According to PBEsol on r2SCAN+rVV10 geometries, a free film of α-PbO2-type (Pbcn) GeO2 (Δμ_H2O = -1.0 eV relative to a free H2O molecule at 0 K, bulk and surface energies only) (remark: the same calculation in r2SCAN+rVV10 missed its lab check; rough under about 2 nm) has a thickness below which it is more stable than the rutile (P42/mnm) phase (at that phase's density) of 0.70 nm.

At the ωB97X-D3(BJ) level, Ti(N(CH3)2)4(g) + H2O2(g) → Ti(N(CH3)2)3(OOH)(g) + HN(CH3)2(g) shows a ΔS‡ (298 K, 1 bar, singlet path, vs. separated reactants) of -193.0 J/(mol K) and a ZPE correction to the singlet barrier height measured from the isolated reactants of 1.9 kJ/mol.

According to r2SCAN+rVV10 on rescaled rev-vdW-DF2 geometries, the Ga_Ti defect 3.8 Å beneath the Si/Ti-terminated (0001) surface of Ti5Si3 (remark: the same calculation in rev-vdW-DF2 missed its lab check on pure metals; the slab may have a lower magnetic state; run without spin, though it may be magnetic) has an energy change on replacing one titanium atom with gallium drawn from gaseous GaH3 less 3/2 H2, the removed atom going to solid titanium of 0.11 eV.

At the rev-vdW-DF2 level, the band of the antisymmetric W-F stretch of F bonded to W (mixed with the W-O stretch of OH bonded to Ga and W; the lower in wavenumber of 2 such; one mode per cell) at the reacting site after the step O-WF5* + H2O → O-WF4(OH)* + HF (earlier: WF6 binds at O-H and loses F as HF) on amorphous InGaZnO4 with 6.9 OH/nm² (A_cell = 1.2 nm²) (remark: not checked against measurements; one small patch, and a learned potential made the glass; the product may have lower forms) shows an IR band intensity per simulation cell (electric field along the surface normal) of 0.1 km/mol.